Within DFT (PBEsol), the band of the O-H stretch of OH bonded to two Hf (one mode per cell) at the reacting site after the step O-H* + MoO2Cl2 → O-MoO2Cl* + HCl on hydroxylated (001)-oriented monoclinic HfO$_2$ surface with 7.6 × 10¹⁴ bridging OH/cm² (supercell cross-section 1.1 nm²) (remark: the product may have lower forms) is found to have a mean length of the stretching bonds of 0.970 Å.
CH$_3$ adsorbate on delta-Ni$_2$Si(100) indexed with b < a < c, Ni termination, precovered with CH$_2$CHCH$_2$ at 2.9 nm⁻² (cell cross-section 1.05 nm^2) was studied in rev-vdW-DF2, where its net Bader charge on the adsorbate equals -0.61 e, its work function change on adsorption equals -0.08 eV and its highest harmonic wavenumber of the adsorbate equals 3028 cm-1.
the reaction Co(iPr-amd)2* → Co(CH3CH(CH3)NC(CH3)NC(CH3)CH3)(iPr-amd)* + H* on Co/Si-terminated CoSi(100) precovered with 2.6 CH3 per nm² (1.56 nm² cell, iPr-amd: N,N'-diisopropylacetamidinate) was studied in r²SCAN+rVV10//rev-vdW-DF2 (remark: the same calculation in rev-vdW-DF2 missed its lab check on clean surfaces' barriers; the barrier may be far too high, as the path may not begin at the reactant's lowest pose; the energy of spin polarization is rev-vdW-DF2's; the slab's lower magnetic state isn't used; may be bound too weakly, as this method favours another spin), where its energy of the transition state relative to the gas-phase reactant equals -1.59 eV.
The band of the O-H stretch of OH bonded to Si (2 modes per cell) at the reacting site after the step O-MoOCl3* + H → O-MoOCl2* + HCl (earlier: MoOCl4 binds at O-H and loses Cl as HCl) on α-cristobalite SiO$_2$(101) with a single-silanol density of 4.9 nm⁻² (supercell cross-section 1.6 nm²) was studied in rev-vdW-DF2 (remark: such values missed their lab check in r2SCAN+rVV10; the product may have lower forms), where its harmonic wavenumber (intensity-weighted mean) equals 3629 cm-1.